DFT results

crystal, symmetry, system, theory, remark, result, experiment
Ag2HgSnS2Se2, "Fmm2, no. 42", "substitutional arsenic impurity at the sulfur site (As_S), As doping level: 25%", BEEF-vdW, doubtful, net spin magnetization integrated over the cell 0.000 μB; maximum atom-resolved spin moment 0.000 μB, -
(010)-oriented SnS surface, "P2_12_12_1, no. 19", 8.9 Å thick layer, DFT (r2SCAN), -, E_vac − E_VBM 5.0 eV, "SnS (Pnma): ionisation energy = 4.71 eV (single crystal, 300 K, XPS)"